{"compound": "B2 C1 Hf1 Mo1", "space_group": "P-6m2", "system": "rich: C", "method": "r2SCAN", "surface formation energy of the most favourable termination of the easiest face at the C-rich extreme [J/m2]": 2.47, "C-rich-limit work function ϕ of the energetically favoured termination of the easiest-to-form face [eV]": 5.12}
{"compound": "B2 C3 Hf2 Ta2", "space_group": "P-6m2", "system": "rich: C", "method": "r2SCAN", "surface formation energy of the most favourable termination of the easiest face at the C-rich extreme [J/m2]": 3.22, "C-rich-limit work function ϕ of the energetically favoured termination of the easiest-to-form face [eV]": 6.14}